Computed values

| formula | space group | functional | remark | result | experiment |
|---|---|---|---|---|---|
| LiSnF5 | C2/c | the RPA on formation and cohesion (on r²SCAN's orbitals) | from white Sn | compound formation energy from RPA total energies -2.75 eV per atom | - |
| monoclinic zinc tungstate | - | the RPA on the bulk modulus (on r²SCAN's orbitals) | - | RPA bulk modulus 145 GPa | bulk modulus 145 GPa (wolframite) |
| half-Heusler AsCdNa | - | DFT-r2SCAN | - | bulk elastic modulus 45 GPa | - |
| Ge2Mn13 | #2 | DFT-r2SCAN | - | E_f 0.0 eV per atom | - |